r²SCAN+rVV10 run on supported Re_3 cluster on bare GaN(10-10), energetically preferred 3D or upright adsorption geometry finished: d_min(Re-Re) in the cluster = 2.27 angstrom, min. distance to a surface nitrogen atom = 2.00 angstrom, Bader charge transfer from the cluster to the support (positive when the cluster loses electrons) = 0.68 e, sum of the Hirshfeld spin moments of the cluster atoms = 0.9 μB, cluster–substrate binding energy excluding the relaxation of the detached cluster (positive = bound) = 6.92 eV
LAK on r²SCAN geometries run on In2O3 in the amorphous phase, O atom (bonded to 4 In; 2.85 Å from the defect) at interstitial H (charge -1; as H on metal; nearest metals In at 2.1 Å, In at 2.2 Å, In at 2.4 Å, In at 2.5 Å and In at 3.2 Å) (remark: such values missed their lab check; a learned potential made the glass; usually not the lowest form at this charge; includes a lasting rearrangement of the glass) finished: C_Q (e²qQ/h) of ¹⁷O = 1.77 MHz
RPBE//rev-vdW-DF2 run on adlayer of atomic F on Al/Cu-terminated η2-CuAl(001) (axes b < c < a), lateral cell area: 1.23 nm² (remark: not checked against measurements; the surface itself rearranges; may be far too high, as forms that rebuild the surface were set aside) finished: average formation energy per adsorbed species at 8.1 per square nanometre, relative to F2 in the gas phase = -4.08 eV
ωB97M-V//ωB97X-D3(BJ) run on gaseous AsH(NEt2)2, name: bis(diethylamino)arsine finished: proportion of N 2p character in the vertically ionised molecular orbital = 78 %, proportion of H 1s character in the vertically ionised molecular orbital = 11 %, proportion of C 2p character in the vertically ionised molecular orbital = 9 %, rms radius of the hole orbital for vertical ionization = 2.1 angstrom